DFT results

| crystal | symmetry | functional | result |
|---|---|---|---|
| Ag2 Cu1 Ge1 S4 | I-4, No. 82 | r2SCAN | 4d-projected local density of states at the Fermi level per eV per silver atom 0.53; 3d-projected local density of states at the Fermi level per eV per copper atom 1.40; 4s-projected local density of states at the Fermi level per eV per germanium atom 0.010; 4p-projected local density of states at the Fermi level per eV per germanium atom 0.045; 3p-projected local density of states at the Fermi level per eV per sulfur atom 1.02 |
| Al2 Br6 I2 Mn1 | C2/m, No. 12 | r2SCAN+U+rVV10 | conduction-band effective mass 30.00 m_e |
| Ca1 La2 Pt1 Sr1 | P4/mmm, No. 123 | r2SCAN | interband part of Im ε(ω) at a photon energy of 3 eV 6.5; interband part of Im ε(ω) at a photon energy of 5 eV 4.3 |
| O1 Po1 Sr1 Zn1 | P63mc, No. 186 | r2SCAN | DOS effective mass md* of the conduction band 0.14 m_e; effective conduction band density of states (300 K) 1.3e+18 per cm³; energy difference between the first and second conduction bands 0.72 eV; valence-band hole effective mass 0.62 m_e; hole DOS effective mass 1.5 m_e; effective density of states in the valence band at room temperature 4.7e+19 per cm³ |